InGa4As5 (space group I-4)
functional: DFT (PBEsol)
remark: doubtful: the gap is so narrow that the bands may be inverted
hole mass (harmonic mean over directions): 0.041 m_e